compound	symmetry	case	method	result
YbScSi2	Amm2	+1.5% biaxial strain in the (100) plane	MACE-MPA-0 (machine-learned potential)	V/N 20.7 Å3/atom
cubic Ba2CuWO6	Fm-3m	[110], [001] shear strain component = +3.6%	DFT (LDA)	near-Fermi-level density of states (DOS, window half-width ≈ 0.2 eV) 0.393 states/eV per atom; largest atomic spin magnetic moment 0.000 Bohr magnetons
tetragonal BaSrO2	P4/mmm	-	HSE06@PBE	calculated energy band gap 3.84 eV
LiZnF3	Cmcm	at 4 GPa	PBEsol+D3(BJ)	calculated min. direct gap 5.166 eV
trigonal Al3B5N8	P3m1	at 3 GPa	r2SCAN+D3(BJ)	unit cell dimension a 2.613 Å; c 25.63 Å; density 2.708 g cm⁻³; average nearest-neighbor distance ⟨dNN⟩ 1.621 Å; smallest first-neighbour distance of aluminum 1.653 Å; first-shell Al bond distance (max.) 2.022 Å
Al2AsSb	P-4m2	+2% biaxial strain in the (001) plane, other dimensions held	DFT-r2SCAN	strain energy per atom 9.108 meV atom⁻¹; average of the two in-plane principal stresses (tension taken as positive) 2.695 GPa
trigonal Y2GaAl3N6	P3m1	-	HSE03	calculated energy band gap 1.42 eV
InBiSb2	P-4m2	-	DFT-HSE06	calculated energy band gap 0.00 eV
trigonal Pd3AuSn2	P-3m1	-	DFT-PBEsol	unit cell dimension a 4.545 Å; c 5.700 Å; density 12.27 g cm⁻³; average nearest-neighbor distance ⟨dNN⟩ 2.722 Å; smallest first-neighbour distance of tin 2.658 Å; first-shell Sn bond distance (max.) 3.098 Å
WMo3N4	P63mc	-	DFT-r2SCAN	near-Fermi-level density of states (DOS, window half-width ≈ 0.4 eV) 0.368 states/eV per atom
rhombohedral SnGe5N8	R-3m	at 4 GPa	HSE06@PBE	calculated min. direct gap 2.955 eV
orthorhombic Pb2SnSe4	Ama2	-	DFT-PBE	orientationally averaged effective hole mass (harmonic average) 1.244 m_e